According to vdW-DF2, HCl adsorbed on bare Ru(10-10) (coverage 1.09 per nm², reacted: split into Cl (on Ru) and H (on Ru), 1 Cl-H bond opened) has a min. d(Cl–Ru), adsorbate Cl to surface Ru of 2.49 Å.